Simulation summary

At the DFT-PBE level, Co1 Fe2 Lu2 Si5 (space group Ibam, No. 72) shows a net moment of 0.00 μB per atom.

According to PBE+U, Fe3 Mn1 Na3 O8 (space group R-3m, No. 166) has a net moment of 0.80 μB per atom.

According to DFT-PBEsol, Fe1 Pb2 Si2 Ta1 (space group C2/m, No. 12) has a net moment of 0.36 μB per atom.

At the LDA (VWN) level, C2 Ga1 Mn6 Sn1 (space group P4/mmm, No. 123) shows a net moment of 0.68 μB per atom.

At the DFT-PBEsol level, Cr1 N2 Nb1 (space group P-6m2, No. 187) (remark: doubtful) shows a net moment of 0.16 μB per atom.

At the rev-vdW-DF2 level, Fe1 Se4 Ta1 (space group P-6m2, No. 187) shows a net moment of 0.24 μB per atom.

According to PBE+U, Cr1 F6 Hg1 Na1 (space group P4_2nm, No. 102) has a net moment of 0.33 μB per atom.

According to B3LYP, O3-KCrS2 has a net moment of 0.75 μB per atom.

According to SCAN, O6 Pb1 Ru2 Sr1 (space group Fm-3m, No. 225) (at a pressure of 6 GPa) (remark: doubtful) has a net moment of 0.40 μB per atom.

According to DFT-PBE, Na2VF6 (space group C2/m) has a net moment of 0.11 μB per atom.

At the vdW-DF2 level, Pt1 Si1 V1 (space group F-43m, No. 216) shows a net moment of 0.33 μB per atom.

According to DFT-r2SCAN, F6 Mn1 Ni1 Rb2 (space group R3m, No. 160) has a net moment of 0.20 μB per atom.